PbFCl [Pmmn], O substituting for F, under -2% of biaxial strain in the (100) plane, 1 in 8
functional: SevenNet-l3i5 (machine-learned potential)
energy of substitution: 2.91 eV

Ti$_{2}$AlN MAX phase, B$_\text{N}$, 1 in 8
functional: LDA
remark: doubtful: it includes the strain energy of another functional's geometry
energy of substitution: 3.78 eV

GeSi2O6 [C2], Ga substituting for Ge, 1 in 4
functional: PBE
remark: doubtful: it includes the strain energy of another functional's geometry
energy of substitution: 1.94 eV

ordered Ge$_{1.5}$Si$_{1.5}$C [P3m1], Sn$_\text{Ge}$ (next to 1 Ge and 3 Si), 1 in 12
functional: r²SCAN
energy of substitution: 1.44 eV

ordered Hf$_{0.75}$Zr$_{0.25}$O$_{2}$ [P1], N$_\text{O}$ (site 8 of 8), 1 in 16
functional: MACE-MPA-0 (machine-learned potential)
energy of substitution: 5.06 eV

Nb1 S4 W1 [P$\bar{6}$m2], Ta$_\text{Nb}$, 1 in 4
functional: PBE
remark: doubtful: it includes the strain energy of another functional's geometry
energy of substitution: -0.18 eV

C3 Nb2 Ta1 [P$\bar{3}$m1], Sb$_\text{Nb}$, 1 in 8
functional: PET-MAD-S 1.6 (machine-learned potential)
energy of substitution: 5.96 eV

Mo5B2Si [Fmmm], P substituting for B, 1 in 8
functional: PET-MAD-S 1.6 (machine-learned potential)
energy of substitution: 0.47 eV

chalcopyrite CuGaS$_{2}$, Pb$_\text{Cu}$, 1 in 8
functional: r2SCAN+rVV10
energy of substitution: 3.04 eV

As1 P1 Sn1 Zn1 [Pmm2], Cd$_\text{Zn}$, 1 in 8
functional: PW91
remark: doubtful: it includes the strain energy of another functional's geometry
energy of substitution: 0.41 eV

Ag3 As1 S4 [P$\bar{4}$3m], Si$_\text{As}$, 1 in 4
functional: PBE
energy of substitution: -1.87 eV

Mg2 O3 Zn1 [Immm], N$_\text{O}$ (site 1 of 2), 1 in 15
functional: PBEsol+D3(BJ)
remark: doubtful: it includes the strain energy of another functional's geometry
energy of substitution: 5.08 eV

S3 Se2 Sn4 Te3 [Pm], Cl$_\text{Se}$ (site 1 of 2), 1 in 4
functional: PBE+D3
energy of substitution: -0.88 eV

Mo3 Re1 S8 [Pmm2], Se$_\text{S}$ (site 1 of 4), 1 in 16
functional: PBE
remark: doubtful: it includes the strain energy of another functional's geometry
energy of substitution: 0.28 eV

zinc-blende InSb [F-43m], Mg substituting for In, 1 in 16
functional: MACE-MPA-0 (machine-learned potential)
energy of substitution: -0.28 eV

B2 N1 P1 [Cm], O$_\text{N}$ (site 1 of 3), 1 in 8
functional: PBE
energy of substitution: -1.12 eV

Hf1 Nb1 S4 [P$\bar{3}$m1], Ta$_\text{Nb}$, 1 in 4
functional: LDA
remark: doubtful: it includes the strain energy of another functional's geometry
energy of substitution: -0.02 eV

HfMoSi2C4 [P3m1], Fe substituting for Mo, 1 in 4
functional: PBE
energy of substitution: 0.03 eV

Bi1 Sb1 Se1 Te2 [R3m], As$_\text{Se}$, 1 in 7
functional: PBE+D3(BJ)
energy of substitution: 1.17 eV

Al3 B5 N8 [Cm], Ge$_\text{Al}$ (site 1 of 3), 1 in 6
functional: SevenNet-0 (machine-learned potential)
energy of substitution: 2.66 eV

Cd1 Li1 Pt3 Zn3 [P$\bar{4}$m2], Ag$_\text{Li}$, 1 in 4
functional: PBEsol
energy of substitution: 1.23 eV

Ga3AlO6 [R3], Ge substituting for Al, 1 in 4
functional: PET-OMat-S (machine-learned potential)
energy of substitution: 4.67 eV

As1 Ga3 Sb2 [P3m1], Ge$_\text{As}$, 1 in 4
functional: PET-OMat-S (machine-learned potential)
energy of substitution: 0.61 eV

B1 Be1 Zr1 [P$\bar{6}$m2], Sc$_\text{Zr}$, 1 in 8
functional: PBEsol
energy of substitution: 0.88 eV